Ni$_{14}$La$_4$Br (#65) by r²SCAN (remark: the magnetic order is undecided) => largest atomic moment 0.51 μB, magnetisation 0.12 T, size of the spin polarisation at Fermi level 37 %, lead of parallel spins over the best other order 0.0 meV per magnetic atom
Ba2GaSbO6 (Fm-3m) by HSE06 => calculated band gap 2.26 eV
Li2SbF5 (Cm) by HSE06 => calculated least direct gap 6.80 eV
Ir$_{11}$La$_4$ (0001) (#164) by r2SCAN+rVV10 => work function 2.81 eV
Sr10Fe5WMo4O30 (P-1), neutral O vacancy, O-rich by r2SCAN+U => defect formation energy 4.19 eV
MgAl2SnN4 (I-4) by r2SCANh => energy of formation -1.03 eV/atom
YInSe2 (R-3m) by HSE06+D3 => calculated band gap 0.96 eV
ZnLi$_4$N$_2$ (#166) by HSE06 => calculated band gap 2.07 eV